Computed values

r2SCAN+SOC predicts that neutral Va$_{Ir}$ (site 1 of 2) in BaIr in P6$_{3}$/mmc (Ir-rich limit, 32-atom supercell) (remark: doubtful: it includes the strain energy of another functional's geometry) has an E$_{form}$ of 1.58 eV.
PBEsol predicts that neutral Pt$_{Rh}$ in Sc$_{2}$Rh$_{4}$Pt$_{2}$B in I4/mmm (relative to the pure elements, supercell of 36 atoms) has an E$_{form}$ of -0.42 eV.
HSE06 predicts that a neutral Al vacancy in Ca3Pd4Al4 in I-42m (33-atom cell, from the pure elements) (remark: doubtful: it includes the strain energy of another functional's geometry) has an E$_{form}$ of 1.57 eV.
HSE06 predicts that neutral Va$_{N}$ (site 2 of 3) in Ga$_{2}$AlN$_{3}$ in P-4m2 (relative to the pure elements, supercell of 48 atoms) (remark: doubtful: it includes the strain energy of another functional's geometry) has an E$_{form}$ of 5.03 eV.
rVV10 predicts that neutral Va$_{Br}$ (next to 1 Ca and 2 Hg) in Ca$_{2}$HgBr$_{6}$ in C2/m (relative to the pure elements, supercell of 27 atoms) has an E$_{form}$ of 2.43 eV.
r2SCAN+SOC predicts that neutral Va$_{Pd}$ (next to 4 Cu and 8 Pd) in Pd$_{6}$CuBi in P4/mmm (relative to the pure elements, supercell of 32 atoms) (remark: doubtful: it includes the strain energy of another functional's geometry) has an E$_{form}$ of 1.24 eV.
PET-OMAD-S (machine-learned potential) predicts that a neutral W-on-Ge antisite (next to 4 Mo, 5 Si and 1 W) in W2MoGe2Si4 in I4mm (36-atom cell, from the pure elements) has an E$_{form}$ of 2.36 eV.
HSE06 gives neutral Va$_{Ir}$ in Sc$_{2}$IrNi$_{3}$ in R-3m (relative to the pure elements, supercell of 24 atoms) (remark: doubtful: it includes the strain energy of another functional's geometry) an E$_{form}$ of 3.41 eV.
HSE06+D3(BJ) predicts that neutral Va$_{S}$ (next to 3 Ta) in TaSn$_{3}$S$_{2}$Se$_{6}$ in P3m1 (relative to the pure elements, supercell of 36 atoms) (remark: doubtful: it includes the strain energy of another functional's geometry) has an E$_{form}$ of 2.97 eV.
MACE-MPA-0 (machine-learned potential) predicts that neutral O$_{i}$ in Sn$_{3}$PtS$_{5}$Te$_{3}$ in Cm (relative to the pure elements, supercell of 24 atoms) (remark: doubtful: it includes the strain energy of another functional's geometry) has an E$_{form}$ of -1.16 eV.
PBEsol gives a neutral Al vacancy (5-fold site) in Y4Al4O11 in Pm (38-atom cell, from the pure elements) an E$_{form}$ of 2.71 eV.
r2SCAN predicts that neutral Va$_{Zr}$ in Zr$_{3}$RhCu$_{2}$Al$_{3}$ in P31m (relative to the pure elements, supercell of 27 atoms) has an E$_{form}$ of 3.93 eV.
PET-OMat-S (machine-learned potential) gives neutral Ti$_{Pt}$ (13-fold site) in TiPt$_{2}$CuAl$_{2}$ in P2/m (relative to the pure elements, supercell of 36 atoms) an E$_{form}$ of 0.39 eV.
r2SCAN gives neutral Va$_{Be}$ (10-fold site) in Be$_{17}$Ta$_{2}$ in R-3m (Ta-rich limit, 38-atom supercell) an E$_{form}$ of 1.41 eV.
TM gives neutral Va$_{La}$ (next to 6 S) in La$_{3}$SeS$_{2}$ in P-3m1 (relative to the pure elements, supercell of 24 atoms) (remark: doubtful: it includes the strain energy of another functional's geometry) an E$_{form}$ of 2.75 eV.
MACE-MPA-0 (machine-learned potential) gives a neutral Ni vacancy in Co2NiCu5 in Pmm2 (32-atom cell, from the pure elements) an E$_{form}$ of 1.04 eV.
r2SCAN gives a neutral Sb-on-Rh antisite (5-fold site) in Ba2Rh3PdSb4 in P-4m2 (30-atom cell, from the pure elements) an E$_{form}$ of 1.12 eV.
r2SCAN+D3(BJ) gives neutral Ga$_{P}$ (site 3 of 8) in Ga$_{3}$AlP$_{4}$ in P3m1 (relative to the pure elements, supercell of 48 atoms) an E$_{form}$ of 2.88 eV.
optPBE-vdW predicts that a neutral Ag vacancy (site 1 of 2) in ScAg2GaS4 in I-4 (32-atom cell, from the pure elements) (remark: doubtful: it includes the strain energy of another functional's geometry) has an E$_{form}$ of 0.95 eV.
PET-OMat-S (machine-learned potential) predicts that neutral Sb$_{P}$ in In$_{4}$PAs$_{2}$Sb in P-42m (relative to the pure elements, supercell of 32 atoms) has an E$_{form}$ of 0.18 eV.
MACE-MPA-0 (machine-learned potential) gives neutral Va$_{Te}$ (site 2 of 2) in CdHgTe$_{2}$ in P2$_{1}$/c (relative to the pure elements, supercell of 32 atoms) (remark: doubtful: it includes the strain energy of another functional's geometry) an E$_{form}$ of 1.18 eV.
PBEsol gives neutral Va$_{Ag}$ in Ca$_{5}$Ag in C2/m (Ca-rich limit, 36-atom supercell) an E$_{form}$ of 0.37 eV.
vdW-DF-cx gives neutral Va$_{Ba}$ in BaLaPd$_{2}$As$_{2}$ in P-3m1 (relative to the pure elements, supercell of 24 atoms) (remark: doubtful: it includes the strain energy of another functional's geometry) an E$_{form}$ of 4.92 eV.
PBEsol gives neutral Ga$_{Al}$ (site 1 of 3) in GaAlO$_{3}$ in Cm (relative to the pure elements, supercell of 30 atoms) an E$_{form}$ of 3.09 eV.
PBEsol gives neutral Li$_{i}$ in TlGeVCl$_{6}$ in P312 (relative to the pure elements, supercell of 27 atoms) an E$_{form}$ of -2.09 eV.
r2SCAN gives neutral As$_{In}$ (site 2 of 3) in In$_{3}$Ga$_{3}$AlAs$_{7}$ in P1 (relative to the pure elements, supercell of 28 atoms) an E$_{form}$ of 2.04 eV.
r2SCAN gives neutral Va$_{N}$ (next to 3 Al and 1 In) in InAlN$_{2}$ in P3m1 (relative to the pure elements, supercell of 36 atoms) an E$_{form}$ of 4.40 eV.
MACE-MPA-0 (machine-learned potential) gives a neutral Sn vacancy (next to 1 Ge and 3 Sn) in Sn5SiGe6 in P1 (24-atom cell, from the pure elements) an E$_{form}$ of 0.83 eV.
MACE-MPA-0 (machine-learned potential) gives neutral Va$_{O}$ in PbNbO$_{3}$ in Pm-3m (relative to the pure elements, supercell of 40 atoms) an E$_{form}$ of 3.78 eV.
rVV10 predicts that neutral Se$_{S}$ (next to 1 Mo and 2 Ta) in TaMoS$_{2}$Se$_{2}$ in Pmc2$_{1}$ (relative to the pure elements, supercell of 24 atoms) has an E$_{form}$ of 0.66 eV.
r2SCAN+SOC gives neutral Pt$_{Si}$ in TiPtSi in P6$_{3}$mc (relative to the pure elements, supercell of 36 atoms) an E$_{form}$ of 0.97 eV.
PBEsol predicts that neutral Va$_{Ge}$ (site 4 of 5) in Sn$_{3}$Ge$_{5}$ in Cm (Ge-rich limit, 32-atom supercell) has an E$_{form}$ of 1.29 eV.